DFT results

Crystal & Space group & Theory & Remark & Result \\
\hline
trigonal ordered Mg$_{0.2}$Zn$_{0.8}$Te (10$\bar{1}$0) surface & P3m1 & band alignment in G0W0 (on r2SCAN's bands) & - & quasiparticle ionisation energy (IE) from G_0W_0 6.33 eV; G0W0 electron affinity 3.72 eV; G0W0 driving force for photocatalytic hydrogen evolution at pH 7 0.30 eV; hole driving force for water oxidation (G0W0, pH 7) 1.08 eV; lesser of the water reduction and oxidation margins at pH 7 from G_0W_0 band edges of the most stable face 0.30 eV \\
tetragonal ZnBeSi$_{2}$N$_{4}$ (110) surface & I$\bar{4}$ & band alignment in G0W0 (on r2SCAN's bands) & from the mean of two faces 0.9 eV apart & quasiparticle ionisation energy (IE) from G_0W_0 7.97 eV; G0W0 electron affinity of the most stable surface 2.50 eV \\